{"formula": "the aqueous cleavage of the Si-N bond of Si(OH)3-NHSiH3 (a cluster model of silicon nitride) by H2O2 (keeping its O-O bond)", "case": "3 further explicit waters, etchant at 1 mol/L, an alternative to the lowest path found, associative path", "xc": "ωB97M-V/SMD//B3LYP-D4", "remark": "this method missed its lab check; ωB97M-V's Si-N barriers are far below those from measured etch rates", "activation free energy at 25 °C (largest rise from the reactants or any earlier minimum) [kJ/mol]": 100.6}
{"formula": "the aqueous cleavage of the Ge-O bond of GeF3-OSiH3 (a cluster model of SiGe's oxide) by OH⁻", "case": "3 further explicit waters, etchant at 1 mol/L, associative path", "xc": "ωB97M-V/C-PCM//B3LYP-D4", "remark": "this method missed its lab check; no saddle was found, so a constrained structure stands in for it; in ωB97M-V/SMD it lies below a neighboring minimum, so is no barrier from that side", "ΔG at 25 °C from the separated reactants to the first transition state (Ge–O bond formation with hydrogen transfer) [kJ/mol]": 35.7}
{"formula": "lone Ru adatom on the Bi-alloyed Mo(110) surface, with Bi in 25% of top-layer sites", "xc": "r2SCAN+rVV10", "remark": "the added element's arrangement is assumed", "shortest adatom–Mo bond length at the saddle point of the hop with the lowest activation energy [angstrom]": 2.17, "zTS − z_top(clean) for the lowest-barrier hop [angstrom]": 0.85, "net atomic charge from Bader analysis at the saddle of the easiest hop [e]": -0.40, "size of the adatom's Hirshfeld spin moment at the activated state of the easiest hop [μB]": 0.00}
{"formula": "OH-covered a-SiO2 with 4.1 OH nm⁻²", "case": "reaction O-H* + O-Hf(OH)3* → (O)2Hf(OH)2* + H2O (condensation; following O-H* + HfCl4 → O-HfCl3* + HCl and then O-HfCl3* + H2O → O-HfCl2(OH)* + HCl and then O-HfCl2(OH)* + H2O → O-HfCl(OH)2* + HCl and then O-HfCl(OH)2* + H2O → O-Hf(OH)3* + HCl; the grafted Hf is bonded to one O and one OH of the surface), 1.45 nm² cell", "xc": "r2SCAN+rVV10", "remark": "one patch of a glass that a learned potential made", "Bader charge of reacting Hf (TS) [e]": 2.73, "Bader charge of reacting H (TS) [e]": 0.64}
{"formula": "bare amorphous InGaZnO4", "case": "O atom (bonded to C and Si; O-C 1.42 Å, O-Si 1.64 Å) of intact adsorbed Si(OEt)4, coverage 0.86 per nm²", "xc": "r2SCAN+rVV10", "remark": "one small patch, and a learned potential made the glass; at best metastable, as a reacted form is lower", "Δz above the uppermost heavy atom of the adsorbate-free surface [angstrom]": 2.2}
{"formula": "lone W adatom on the Al-alloyed Cu(100) surface, with Al in 25% of top-layer sites", "xc": "transition-state theory on PBEsol with r2SCAN+rVV10's prefactor", "remark": "not checked against measurements; the adatom is metastable, as it's lower once it enters or rearranges the surface; functionals disagree on its spin; the added element's arrangement is assumed", "jump rate per path along the easiest diffusion direction at 25 °C [s⁻¹]": 9.1e-05, "jump rate per path along the easiest diffusion direction at 100 °C [s⁻¹]": 0.18, "jump rate per path along the easiest diffusion direction at 250 °C [s⁻¹]": 1100, "jump rate per path along the easiest diffusion direction at 400 °C [s⁻¹]": 130000}
{"formula": "a 3-layer stack of MoSi2N4 in AbBcBbA CaAbAaC AcCbCcA stacking", "case": "sites lettered from the bottom, anions in capitals", "xc": "r2SCAN+rVV10", "remark": "not checked against measurements", "interlayer binding energy per interface [meV/Å^2]": 28.05, "change in electrostatic potential from the bottom vacuum to the top vacuum [mV]": -130.1, "out-of-plane dipole moment per unit area P_2D (positive upward) [pC/m]": -1.152}
{"formula": "isolated system of one neutral nickel atom and one neutral ruthenium atom", "case": "lowest electronic state found, relative to the separate atoms", "xc": "scalar-relativistic MP2", "remark": "not checked against measurements; less sure, as one determinant describes the pair poorly", "interatomic potential energy U(r) at r = 0.8 Å [eV]": 311.9, "interatomic potential energy U(r) at r = 0.9 Å [eV]": 183.5, "interatomic potential energy U(r) at r = 1 Å [eV]": 109.5, "interatomic potential energy U(r) at r = 1.2 Å [eV]": 37.24, "interatomic potential energy U(r) at r = 2 Å [eV]": -2.840}
{"formula": "one extra Ca atom in amorphous SiC:H containing 42% H", "case": "charge +2, Fermi level at mid-gap, mean over cells' lowest sites", "xc": "PBEsol on r2SCAN geometries", "remark": "not checked against measurements; the glass is a bond-switching model", "E_sol (ref. bulk Ca) [eV]": 0.79, "dissolution energy with respect to a free Ca atom [eV]": -1.32}
{"formula": "a-Si3N4 with an areal density of 4.3 per nm² for NH2 and 4.3 per nm² for NH", "case": "inhibitor layer of HCOOH (bound by HCOOH + NH2* → CHO2* + NH3), 1.16 nm² cell", "xc": "ωB97M-V//r2SCAN+rVV10", "remark": "r2SCAN+rVV10 missed its lab check on layers' densities and losses; one patch of a glass that a learned potential made; the slab has a lower form", "saturation uptake per unit area, until sites run out or further molecules gain over 0.6 eV less than the first [molecules per nm²]": 4.3}
{"formula": "SiC", "sg": "P63mc", "case": "4H polytype, in shear on (11-20) along [0001], other stresses relaxed", "xc": "RPBE", "remark": "not checked against measurements; in r2SCAN an instability sets in before the peak", "engineering shear strain γm corresponding to the stress maximum [%]": 40.2}
{"formula": "β-ZrF4(100) surface", "case": "reaction Zr* + 4 F* + NH3(g) → Zr vacancy + ZrF3(NH2)(g) + HF(g) at a top Zr atom (originally bonded to 6 F), 1.54 nm² cell", "xc": "RPBE//r2SCAN+rVV10", "remark": "r2SCAN+rVV10 missed its lab check on which materials etch", "net reaction energy per atom removed [eV]": 1.91}